Relaxed structures from a DFT study of Si on Se's site in free-standing monolayer GaSe

They can include metastable forms and reference structures, such as a clean host or a free molecule. Learned potentials proposed many of the starting structures, and made any amorphous part.

A slab (Ga128Se127Si), relaxed in r2SCAN+rVV10:
256
Lattice="30.0046 0 0 -15.0023 25.9848 0 0 0 21" pbc="T T F"
Se 3.796 2.144 8.036
Se 26.209 2.143 8.037
Se -1.879 5.462 8.037
Se 1.879 5.463 8.036
Se -13.086 24.874 8.037
Se 13.086 24.873 8.036
Se 7.525 2.164 8.098
Se 11.26 2.164 8.09
Se 15.002 2.164 8.084
Se 18.745 2.162 8.088
Se 22.478 2.164 8.097
Se 5.62 5.41 8.132
Se 9.378 5.414 8.089
Se 13.127 5.413 8.086
Se 16.877 5.413 8.086
Se 20.626 5.414 8.088
Se 24.385 5.409 8.131
Se 0 8.647 8.142
Se -3.762 8.683 8.096
Se 3.761 8.683 8.096
Se 7.503 8.663 8.089
Se 11.253 8.662 8.086
Se 15.002 8.662 8.082
Se 18.752 8.662 8.084
Se 22.502 8.662 8.088
Se -5.628 11.918 8.088
Se -1.873 11.912 8.094
Se 1.873 11.912 8.094
Se 5.629 11.917 8.09
Se 9.376 11.91 8.086
Se 13.127 11.91 8.082
Se 16.877 11.91 8.082
Se 20.628 11.91 8.086
Se -7.5 15.159 8.084
Se -3.749 15.159 8.091
Se 0 15.159 8.091
Se 3.749 15.159 8.091
Se 7.5 15.159 8.084
Se 11.251 15.158 8.086
Se 15.002 15.156 8.086
Se 18.753 15.158 8.086
Se -9.371 18.4 8.09
Se -5.624 18.407 8.091
Se -1.875 18.406 8.089
Se 1.875 18.406 8.089
Se 5.624 18.407 8.091
Se 9.37 18.4 8.087
Se 13.127 18.403 8.088
Se 16.878 18.403 8.088
Se -11.238 21.633 8.096
Se 11.238 21.633 8.096
Se -7.498 21.655 8.094
Se -3.75 21.653 8.091
Se 0 21.653 8.089
Se 3.75 21.653 8.092
Se 7.498 21.655 8.094
Se 15.002 21.66 8.131
Se -9.389 24.909 8.143
Se -5.625 24.899 8.094
Se -1.875 24.901 8.091
Se 1.875 24.901 8.091
Se 5.625 24.899 8.094
Se 9.389 24.909 8.142
Ga 15.002 0.001 9.249
Se 0.001 2.165 9.227
Ga 13.132 3.248 9.248
Ga 16.872 3.248 9.248
Ga 11.254 6.498 9.248
Ga 15.002 6.498 9.245
Ga 18.751 6.498 9.246
Ga 9.379 9.745 9.248
Ga 13.128 9.745 9.243
Ga 16.876 9.745 9.243
Ga 20.625 9.745 9.246
Ga -7.504 12.997 9.248
Ga 7.504 12.997 9.248
Ga 11.253 12.992 9.245
Ga 15.002 12.991 9.243
Ga 18.751 12.992 9.245
Ga -9.374 16.236 9.248
Ga -5.626 16.24 9.249
Ga 5.626 16.24 9.249
Ga 9.374 16.236 9.248
Ga 13.128 16.238 9.246
Ga 16.877 16.238 9.248
Ga 3.72 0.017 9.285
Ga 7.513 0.002 9.267
Ga 11.253 -0.001 9.252
Ga 18.751 -0.001 9.253
Ga 22.491 0.002 9.266
Ga 26.285 0.016 9.283
Ga 5.647 3.221 9.263
Ga 24.356 3.22 9.262
Ga 9.395 3.252 9.256
Ga 20.609 3.252 9.255
Ga -3.738 6.528 9.262
Ga 0 6.461 9.283
Ga 3.738 6.528 9.261
Ga 7.511 6.502 9.257
Ga 22.494 6.501 9.256
Ga -1.884 9.753 9.266
Ga 1.883 9.754 9.266
Ga 5.639 9.758 9.255
Ga 24.365 9.758 9.255
Ga -3.751 12.994 9.252
Ga 0 12.996 9.255
Ga 3.751 12.994 9.252
Ga -1.875 16.242 9.251
Ga 1.875 16.242 9.251
Ga -7.5 19.488 9.252
Ga -3.749 19.488 9.251
Ga 0 19.489 9.25
Ga 3.749 19.488 9.251
Ga 7.499 19.488 9.252
Ga 11.246 19.47 9.255
Ga 15.002 19.477 9.256
Ga 18.758 19.47 9.255
Ga -13.093 22.731 9.261
Ga -9.372 22.725 9.266
Ga -5.623 22.735 9.256
Ga -1.874 22.735 9.251
Ga 1.874 22.735 9.251
Ga 5.623 22.735 9.255
Ga 9.372 22.724 9.266
Ga 13.093 22.731 9.26
Ga 2.248 3.463 9.385
Ga 27.755 3.463 9.388
Ga 15.001 25.554 9.388
Ga 3.723 0.017 11.735
Ga 7.518 0.003 11.695
Ga 11.256 0 11.684
Ga 15.002 0.001 11.681
Ga 18.749 -0.001 11.686
Ga 22.486 0.003 11.695
Ga 26.283 0.015 11.733
Si -0.004 2.164 11.662
Ga 5.643 3.224 11.706
Ga 13.134 3.249 11.679
Ga 16.871 3.249 11.679
Ga 24.36 3.222 11.705
Ga 9.398 3.252 11.686
Ga 20.606 3.252 11.686
Ga -3.739 6.524 11.705
Ga 0 6.464 11.733
Ga 3.738 6.523 11.704
Ga 7.514 6.503 11.685
Ga 11.255 6.499 11.68
Ga 15.002 6.499 11.676
Ga 18.749 6.499 11.678
Ga 22.491 6.503 11.685
Ga 9.38 9.746 11.68
Ga 13.129 9.745 11.675
Ga 16.876 9.745 11.675
Ga 20.624 9.746 11.678
Ga -1.887 9.758 11.694
Ga 1.887 9.757 11.694
Ga 5.64 9.761 11.685
Ga 24.364 9.762 11.685
Ga -7.506 12.998 11.679
Ga -3.752 12.996 11.685
Ga 0 12.998 11.687
Ga 3.752 12.996 11.684
Ga 7.506 12.998 11.679
Ga 11.254 12.991 11.676
Ga 15.002 12.99 11.675
Ga 18.751 12.991 11.676
Ga -9.374 16.234 11.679
Ga -5.627 16.24 11.681
Ga -1.875 16.243 11.682
Ga 1.875 16.243 11.682
Ga 5.627 16.24 11.681
Ga 9.374 16.234 11.679
Ga 13.128 16.236 11.678
Ga 16.877 16.236 11.68
Ga -7.499 19.485 11.684
Ga -3.748 19.488 11.682
Ga 0 19.489 11.682
Ga 3.748 19.488 11.682
Ga 7.498 19.485 11.685
Ga 11.244 19.467 11.685
Ga 15.002 19.474 11.685
Ga 18.761 19.467 11.685
Ga -13.097 22.732 11.704
Ga -9.371 22.72 11.694
Ga -5.621 22.734 11.687
Ga -1.873 22.735 11.682
Ga 1.873 22.735 11.682
Ga 5.621 22.734 11.687
Ga 9.371 22.72 11.694
Ga 13.097 22.733 11.703
Ga 2.058 3.355 11.806
Ga 27.939 3.356 11.808
Ga 15.001 25.768 11.808
Se 11.268 2.165 12.845
Se 15.002 2.165 12.842
Se 18.737 2.165 12.846
Se 5.631 5.416 12.824
Se 9.386 5.417 12.847
Se 13.13 5.415 12.838
Se 16.874 5.415 12.838
Se 20.619 5.417 12.847
Se 24.374 5.415 12.824
Se 0 8.67 12.831
Se 7.509 8.668 12.847
Se 11.257 8.664 12.839
Se 15.002 8.663 12.836
Se 18.748 8.664 12.837
Se 22.495 8.667 12.847
Se -5.633 11.924 12.846
Se 5.634 11.924 12.845
Se 9.38 11.912 12.838
Se 13.128 11.909 12.836
Se 16.876 11.909 12.836
Se 20.625 11.912 12.838
Se -7.501 15.158 12.842
Se -3.751 15.162 12.842
Se 0 15.164 12.844
Se 3.751 15.162 12.842
Se 7.501 15.158 12.842
Se 11.252 15.154 12.838
Se 15.002 15.152 12.839
Se 18.753 15.154 12.838
Se -9.368 18.392 12.845
Se -5.623 18.404 12.842
Se -1.874 18.407 12.843
Se 1.874 18.407 12.843
Se 5.623 18.404 12.842
Se 9.368 18.392 12.846
Se 13.126 18.396 12.846
Se 16.879 18.396 12.846
Se 15.002 21.649 12.824
Se -3.746 21.651 12.844
Se 0 21.653 12.843
Se 3.746 21.651 12.845
Se -9.37 24.897 12.831
Se -1.872 24.9 12.842
Se 1.872 24.9 12.842
Se 9.369 24.898 12.83
Se 7.54 2.167 12.856
Se 22.464 2.167 12.856
Se -3.772 8.694 12.855
Se 3.772 8.694 12.855
Se -1.876 11.922 12.852
Se 1.876 11.922 12.851
Se -11.234 21.619 12.855
Se -7.491 21.647 12.852
Se 7.491 21.647 12.852
Se 11.234 21.619 12.854
Se -5.615 24.896 12.852
Se 5.615 24.896 12.852
Se 3.835 2.148 12.964
Se 26.166 2.146 12.964
Se -1.903 5.498 12.964
Se 1.903 5.496 12.962
Se -13.069 24.835 12.963
Se 13.068 24.835 12.964

A slab (Ga72Se71Si, charge -1, net moment 1 μB), relaxed in rev-vdW-DF2:
144
Lattice="22.7553 0 0 -11.3777 19.7067 0 0 0 21" pbc="T T F"
Se 3.78 2.187 8.1
Se 7.582 2.188 8.069
Se 11.378 2.187 8.058
Se 15.174 2.188 8.069
Se 18.976 2.188 8.103
Se -1.888 5.464 8.101
Se 1.888 5.464 8.102
Se 5.678 5.467 8.078
Se 9.478 5.473 8.058
Se 13.277 5.473 8.058
Se 17.078 5.467 8.077
Se 0 8.746 8.093
Se -3.79 8.756 8.069
Se 3.79 8.756 8.069
Se 7.582 8.756 8.058
Se 11.378 8.759 8.053
Se 15.173 8.757 8.058
Se -5.687 12.044 8.057
Se -1.895 12.041 8.067
Se 1.895 12.041 8.067
Se 5.686 12.044 8.057
Se 9.482 12.046 8.058
Se 13.274 12.047 8.058
Se -7.586 15.331 8.068
Se -3.794 15.33 8.067
Se 0 15.327 8.065
Se 3.794 15.33 8.067
Se 7.586 15.331 8.069
Se 11.378 15.34 8.078
Se -9.486 18.624 8.102
Se -5.7 18.619 8.094
Se -1.899 18.612 8.067
Se 1.899 18.612 8.067
Se 5.7 18.619 8.093
Se 9.485 18.624 8.1
Se 0 2.19 8.235
Ga 11.378 0 9.241
Ga 9.479 3.281 9.237
Ga 13.276 3.281 9.237
Ga 7.576 6.564 9.239
Ga 11.378 6.567 9.231
Ga 15.18 6.564 9.239
Ga -5.685 9.853 9.237
Ga 5.685 9.854 9.237
Ga 9.48 9.854 9.232
Ga 13.276 9.854 9.232
Ga -7.583 13.141 9.237
Ga -3.792 13.138 9.241
Ga 0 13.137 9.243
Ga 3.792 13.138 9.241
Ga 7.583 13.141 9.237
Ga 11.378 13.148 9.239
Ga -1.897 16.423 9.244
Ga 1.897 16.423 9.243
Ga 3.776 0.01 9.29
Ga 7.581 0.002 9.252
Ga 15.174 0.002 9.252
Ga 18.979 0.009 9.29
Ga 5.675 3.273 9.26
Ga 17.079 3.273 9.26
Ga -3.776 6.563 9.26
Ga -0.001 6.551 9.29
Ga 3.777 6.564 9.26
Ga -1.896 9.849 9.252
Ga 1.896 9.849 9.252
Ga -9.477 16.439 9.26
Ga -5.693 16.424 9.252
Ga 5.692 16.425 9.252
Ga 9.478 16.439 9.26
Ga 1.924 3.3 9.398
Ga 20.833 3.301 9.399
Ga 11.377 19.676 9.398
Ga 7.588 0.001 11.709
Ga 11.378 -0.001 11.699
Ga 15.167 0.001 11.709
Ga 5.696 3.274 11.716
Ga 9.488 3.282 11.693
Ga 13.268 3.282 11.693
Ga 17.059 3.274 11.716
Ga -3.787 6.58 11.716
Ga 3.786 6.58 11.716
Ga 7.581 6.566 11.696
Ga 11.378 6.568 11.689
Ga 15.175 6.566 11.696
Ga -5.689 9.86 11.693
Ga -1.898 9.855 11.71
Ga 1.899 9.855 11.71
Ga 5.689 9.86 11.693
Ga 9.481 9.854 11.689
Ga 13.275 9.854 11.689
Ga -7.58 13.134 11.693
Ga -3.792 13.138 11.699
Ga 0 13.139 11.701
Ga 3.792 13.138 11.699
Ga 7.58 13.134 11.693
Ga 11.378 13.143 11.696
Ga -9.468 16.421 11.716
Ga -5.689 16.419 11.709
Ga -1.896 16.422 11.701
Ga 1.896 16.422 11.701
Ga 5.688 16.419 11.709
Ga 9.469 16.422 11.716
Ga 3.781 0.008 11.754
Ga 18.976 0.006 11.754
Ga 0 6.555 11.754
Ga -0.001 0.035 11.885
Ga -1.865 3.267 11.886
Ga 1.866 3.265 11.886
Si 0 2.189 12.878
Se 3.869 2.185 12.947
Se 7.614 2.191 12.884
Se 11.378 2.19 12.875
Se 15.142 2.191 12.885
Se 18.887 2.184 12.944
Se -1.93 5.543 12.945
Se 1.93 5.542 12.944
Se 5.697 5.479 12.881
Se 9.486 5.476 12.869
Se 13.27 5.475 12.869
Se 17.058 5.479 12.881
Se -3.808 8.783 12.884
Se 0 8.78 12.891
Se 3.808 8.783 12.885
Se 7.588 8.761 12.868
Se 11.378 8.759 12.866
Se 15.167 8.761 12.869
Se -5.689 12.043 12.875
Se 5.688 12.043 12.876
Se 9.48 12.039 12.869
Se 13.275 12.039 12.868
Se -1.897 12.051 12.881
Se 1.897 12.051 12.88
Se -7.572 15.302 12.885
Se -3.786 15.323 12.881
Se 0 15.327 12.879
Se 3.786 15.323 12.881
Se 7.572 15.302 12.884
Se 11.378 15.318 12.881
Se -9.439 18.549 12.944
Se 9.439 18.548 12.946
Se -5.67 18.601 12.89
Se -1.889 18.608 12.881
Se 1.889 18.608 12.881
Se 5.67 18.601 12.89

A slab (Ga128Se127Si, charge -1, net moment 1 μB), relaxed in r2SCAN+rVV10:
256
Lattice="30.0046 0 0 -15.0023 25.9848 0 0 0 21" pbc="T T F"
Se 7.493 2.164 8.113
Se 11.248 2.162 8.084
Se 15.002 2.162 8.075
Se 18.757 2.162 8.084
Se 22.512 2.164 8.112
Se 5.61 5.404 8.125
Se 9.367 5.409 8.089
Se 13.123 5.41 8.072
Se 16.881 5.41 8.072
Se 20.638 5.409 8.088
Se 24.395 5.404 8.124
Se 0 8.643 8.141
Se -3.745 8.655 8.112
Se 3.745 8.655 8.113
Se 7.492 8.655 8.089
Se 11.246 8.659 8.07
Se 15.002 8.66 8.063
Se 18.758 8.659 8.07
Se 22.512 8.655 8.088
Se -5.622 11.907 8.084
Se -1.872 11.901 8.1
Se 1.873 11.901 8.1
Se 5.621 11.908 8.084
Se 9.372 11.908 8.072
Se 13.125 11.911 8.063
Se 16.879 11.911 8.063
Se 20.633 11.908 8.071
Se -7.499 15.159 8.074
Se -3.748 15.156 8.083
Se 0 15.154 8.086
Se 3.748 15.156 8.084
Se 7.499 15.159 8.075
Se 11.251 15.162 8.072
Se 15.002 15.164 8.07
Se 18.754 15.162 8.071
Se -9.375 18.411 8.083
Se -5.626 18.409 8.083
Se -1.875 18.406 8.082
Se 1.876 18.406 8.082
Se 5.626 18.409 8.083
Se 9.376 18.411 8.084
Se 13.128 18.417 8.088
Se 16.876 18.417 8.088
Se -11.254 21.662 8.112
Se -7.507 21.661 8.1
Se -3.754 21.656 8.087
Se 0 21.654 8.082
Se 3.754 21.656 8.087
Se 7.507 21.661 8.1
Se 11.254 21.662 8.112
Se 15.002 21.672 8.124
Se -9.393 24.912 8.142
Se -5.634 24.904 8.1
Se -1.878 24.901 8.084
Se 1.878 24.901 8.083
Se 5.634 24.904 8.1
Se 9.392 24.912 8.141
Se 3.735 2.164 8.158
Se 26.27 2.165 8.159
Se -1.866 5.4 8.158
Se 1.866 5.4 8.16
Se -13.134 24.917 8.159
Se 13.134 24.916 8.157
Se 0 2.166 8.298
Ga 11.248 -0.001 9.248
Ga 15.002 -0.001 9.238
Ga 18.757 -0.001 9.248
Ga 13.125 3.245 9.234
Ga 16.879 3.245 9.234
Ga 11.246 6.493 9.233
Ga 15.002 6.494 9.225
Ga 18.759 6.493 9.233
Ga 9.37 9.741 9.234
Ga 13.125 9.743 9.221
Ga 16.88 9.743 9.221
Ga 20.634 9.741 9.234
Ga -7.498 12.992 9.233
Ga -3.748 12.989 9.247
Ga 3.748 12.989 9.248
Ga 7.498 12.992 9.234
Ga 11.25 12.994 9.225
Ga 15.002 12.995 9.221
Ga 18.755 12.994 9.224
Ga -9.375 16.243 9.233
Ga -5.625 16.241 9.238
Ga -1.875 16.239 9.242
Ga 1.875 16.239 9.242
Ga 5.625 16.241 9.238
Ga 9.375 16.243 9.234
Ga 13.127 16.248 9.233
Ga 16.878 16.248 9.232
Ga -7.503 19.492 9.248
Ga -3.751 19.49 9.242
Ga 0 19.489 9.24
Ga 3.751 19.49 9.242
Ga 7.503 19.492 9.248
Ga -1.876 22.737 9.242
Ga 1.877 22.737 9.242
Ga 3.732 0.011 9.33
Ga 7.495 0.003 9.278
Ga 22.51 0.003 9.278
Ga 26.273 0.011 9.329
Ga 5.612 3.237 9.295
Ga 9.372 3.245 9.254
Ga 20.633 3.244 9.253
Ga 24.392 3.237 9.294
Ga -3.734 6.49 9.294
Ga -0.001 6.476 9.329
Ga 3.735 6.491 9.295
Ga 7.489 6.489 9.258
Ga 22.516 6.489 9.257
Ga -5.62 9.742 9.252
Ga -1.874 9.737 9.278
Ga 1.874 9.737 9.278
Ga 5.62 9.742 9.253
Ga 0 12.988 9.255
Ga -11.251 19.495 9.253
Ga 11.251 19.495 9.253
Ga 15.002 19.503 9.258
Ga -9.382 22.741 9.277
Ga -5.629 22.739 9.255
Ga 5.629 22.739 9.255
Ga 9.382 22.741 9.278
Ga -13.123 22.754 9.294
Ga 13.124 22.754 9.294
Ga 1.905 3.265 9.434
Ga 28.101 3.266 9.435
Ga 15.001 25.951 9.433
Ga 7.508 0.001 11.709
Ga 11.255 -0.001 11.68
Ga 15.002 -0.001 11.67
Ga 18.749 -0.001 11.68
Ga 22.497 0.001 11.709
Ga 5.639 3.238 11.725
Ga 9.389 3.246 11.684
Ga 13.131 3.248 11.665
Ga 16.874 3.248 11.665
Ga 20.616 3.246 11.684
Ga 24.366 3.237 11.724
Ga -3.748 6.513 11.724
Ga 3.747 6.512 11.725
Ga 7.499 6.495 11.689
Ga 11.252 6.496 11.665
Ga 15.002 6.497 11.656
Ga 18.753 6.496 11.664
Ga 22.506 6.495 11.688
Ga -1.879 9.749 11.709
Ga 1.879 9.749 11.709
Ga 9.377 9.744 11.665
Ga 13.127 9.744 11.653
Ga 16.878 9.744 11.652
Ga 20.628 9.744 11.666
Ga -5.63 9.756 11.683
Ga 5.63 9.756 11.684
Ga -7.503 12.996 11.664
Ga -3.752 12.996 11.679
Ga 0 12.996 11.686
Ga 3.752 12.996 11.68
Ga 7.503 12.996 11.665
Ga 11.252 12.992 11.656
Ga 15.002 12.993 11.652
Ga 18.753 12.992 11.655
Ga -9.374 16.237 11.664
Ga -5.625 16.241 11.669
Ga -1.875 16.242 11.673
Ga 1.875 16.242 11.674
Ga 5.625 16.241 11.67
Ga 9.374 16.238 11.665
Ga 13.127 16.24 11.664
Ga 16.877 16.24 11.663
Ga -11.243 19.479 11.683
Ga -7.499 19.486 11.68
Ga -3.749 19.488 11.673
Ga 0 19.489 11.672
Ga 3.749 19.488 11.674
Ga 7.499 19.486 11.68
Ga 11.243 19.479 11.684
Ga 15.002 19.491 11.688
Ga -13.111 22.731 11.724
Ga -9.374 22.73 11.709
Ga -5.623 22.735 11.686
Ga -1.874 22.735 11.674
Ga 1.874 22.735 11.674
Ga 5.623 22.735 11.687
Ga 9.374 22.731 11.709
Ga 13.111 22.731 11.724
Ga 3.74 0.007 11.767
Ga 26.266 0.005 11.766
Ga -0.001 6.484 11.766
Ga 0 0.016 11.884
Ga -1.861 3.24 11.886
Ga 1.861 3.238 11.885
Si -0.001 2.164 12.837
Se 11.271 2.166 12.837
Se 15.002 2.166 12.827
Se 18.734 2.166 12.837
Se 9.39 5.418 12.837
Se 13.132 5.416 12.821
Se 16.873 5.416 12.82
Se 20.614 5.418 12.837
Se 7.512 8.672 12.837
Se 11.258 8.665 12.82
Se 15.002 8.664 12.813
Se 18.746 8.665 12.819
Se 22.493 8.671 12.836
Se -5.636 11.926 12.837
Se 5.636 11.926 12.837
Se 9.381 11.913 12.821
Se 13.129 11.909 12.813
Se 16.876 11.909 12.812
Se 20.623 11.913 12.82
Se -7.502 15.157 12.826
Se -3.752 15.165 12.833
Se 0 15.168 12.837
Se 3.752 15.165 12.834
Se 7.502 15.158 12.827
Se 11.252 15.152 12.82
Se 15.002 15.15 12.819
Se 18.753 15.152 12.82
Se -9.367 18.389 12.836
Se -5.62 18.401 12.833
Se -1.874 18.407 12.833
Se 1.873 18.407 12.833
Se 5.62 18.402 12.834
Se 9.367 18.389 12.837
Se 13.124 18.392 12.837
Se 16.881 18.391 12.836
Se -3.742 21.649 12.838
Se 3.742 21.649 12.838
Se 0 21.652 12.833
Se -1.869 24.899 12.834
Se 1.869 24.899 12.834
Se 3.833 2.162 12.937
Se 7.544 2.166 12.866
Se 22.461 2.166 12.866
Se 26.172 2.161 12.935
Se 5.643 5.423 12.865
Se 24.362 5.423 12.865
Se -1.913 5.487 12.936
Se 1.913 5.485 12.935
Se -3.773 8.698 12.865
Se 0 8.692 12.875
Se 3.773 8.698 12.866
Se -1.879 11.929 12.85
Se 1.879 11.929 12.85
Se -11.231 21.616 12.866
Se -7.486 21.641 12.85
Se 7.486 21.641 12.85
Se 11.231 21.616 12.865
Se 15.002 21.634 12.864
Se -13.083 24.833 12.934
Se 13.083 24.833 12.936
Se -9.35 24.886 12.875
Se -5.607 24.895 12.851
Se 5.607 24.895 12.851
Se 9.35 24.887 12.875

A slab (Ga72Se71Si, charge -2), relaxed in rev-vdW-DF2:
144
Lattice="22.7553 0 0 -11.3777 19.7067 0 0 0 21" pbc="T T F"
Se 7.578 2.188 7.838
Se 11.378 2.187 7.827
Se 15.177 2.187 7.838
Se 5.672 5.465 7.845
Se 9.476 5.472 7.83
Se 13.279 5.472 7.829
Se 17.083 5.465 7.844
Se -3.787 8.753 7.839
Se 3.787 8.753 7.838
Se 7.58 8.755 7.83
Se 11.378 8.759 7.825
Se 15.175 8.755 7.829
Se -5.687 12.044 7.827
Se -1.895 12.041 7.836
Se 1.895 12.041 7.836
Se 5.687 12.044 7.827
Se 9.482 12.049 7.829
Se 13.273 12.049 7.829
Se -7.587 15.335 7.838
Se -3.794 15.33 7.835
Se 0 15.328 7.834
Se 3.793 15.33 7.835
Se 7.587 15.335 7.838
Se 11.378 15.347 7.844
Se -1.899 18.612 7.836
Se 1.898 18.612 7.835
Se 3.764 2.19 7.882
Se 18.992 2.19 7.884
Se -1.882 5.449 7.883
Se 1.882 5.45 7.884
Se 0 8.746 7.856
Se -9.497 18.637 7.885
Se -5.7 18.618 7.857
Se 5.699 18.619 7.857
Se 9.496 18.636 7.881
Se 0 2.19 7.97
Ga 7.574 0.001 9.019
Ga 11.378 -0.001 9.008
Ga 15.18 0 9.02
Ga 5.657 3.265 9.031
Ga 9.473 3.276 9.005
Ga 13.282 3.276 9.005
Ga 17.098 3.265 9.031
Ga -3.76 6.55 9.031
Ga 3.761 6.552 9.032
Ga 7.564 6.557 9.008
Ga 11.378 6.564 9
Ga 15.191 6.557 9.007
Ga -1.891 9.844 9.02
Ga 1.891 9.843 9.02
Ga -5.678 9.851 9.005
Ga 5.677 9.851 9.005
Ga 9.477 9.856 9
Ga 13.278 9.856 9
Ga -7.582 13.149 9.005
Ga -3.792 13.139 9.008
Ga 0 13.136 9.011
Ga 3.792 13.139 9.008
Ga 7.582 13.149 9.005
Ga 11.377 13.162 9.007
Ga -5.695 16.431 9.019
Ga -1.899 16.423 9.01
Ga 1.898 16.424 9.01
Ga 5.695 16.432 9.019
Ga -9.481 16.46 9.032
Ga 9.481 16.46 9.03
Ga 3.77 0.013 9.067
Ga 18.986 0.013 9.066
Ga -0.001 6.544 9.066
Ga -0.003 0.014 9.235
Ga -1.884 3.278 9.237
Ga 1.887 3.279 9.233
Ga 3.773 0.013 11.532
Ga 7.58 0 11.478
Ga 11.378 -0.002 11.466
Ga 15.174 0.001 11.478
Ga 18.984 0.011 11.531
Ga 5.658 3.261 11.487
Ga 9.478 3.275 11.462
Ga 13.277 3.276 11.462
Ga 17.097 3.261 11.487
Ga 0 6.546 11.532
Ga -3.757 6.554 11.487
Ga 3.756 6.553 11.488
Ga 7.565 6.558 11.465
Ga 11.378 6.565 11.457
Ga 15.19 6.558 11.465
Ga -1.894 9.849 11.478
Ga 1.894 9.849 11.478
Ga -5.68 9.855 11.462
Ga 5.679 9.855 11.462
Ga 9.478 9.856 11.457
Ga 13.278 9.856 11.457
Ga -7.579 13.145 11.462
Ga -3.792 13.139 11.466
Ga 0 13.137 11.468
Ga 3.791 13.139 11.466
Ga 7.579 13.145 11.462
Ga 11.378 13.161 11.465
Ga -5.691 16.426 11.478
Ga -1.897 16.423 11.468
Ga 1.897 16.423 11.468
Ga 5.691 16.426 11.478
Ga -9.476 16.461 11.488
Ga 9.476 16.461 11.487
Ga -0.002 0.263 11.728
Ga -1.668 3.153 11.729
Ga 1.668 3.15 11.725
Se 7.605 2.191 12.648
Se 11.378 2.189 12.64
Se 15.15 2.191 12.648
Se 5.688 5.474 12.648
Se 9.482 5.474 12.632
Se 13.273 5.474 12.632
Se 17.067 5.474 12.649
Se -3.803 8.775 12.647
Se 3.803 8.775 12.649
Se 7.585 8.76 12.632
Se 11.378 8.759 12.631
Se 15.17 8.759 12.632
Se -5.688 12.044 12.64
Se 5.688 12.043 12.64
Se 9.481 12.042 12.632
Se 13.275 12.043 12.632
Se -1.898 12.051 12.645
Se 1.897 12.051 12.645
Se -7.576 15.31 12.648
Se -3.786 15.323 12.645
Se 0 15.328 12.643
Se 3.786 15.323 12.645
Se 7.576 15.31 12.648
Se 11.377 15.328 12.648
Se -1.889 18.609 12.645
Se 1.888 18.609 12.645
Se 3.843 2.181 12.709
Se 18.912 2.18 12.707
Se -1.914 5.523 12.709
Se 1.913 5.521 12.707
Se 0 8.786 12.662
Se -9.449 18.574 12.707
Se -5.666 18.598 12.661
Se 5.665 18.599 12.661
Se 9.448 18.572 12.71
Si 0.001 2.189 13.175
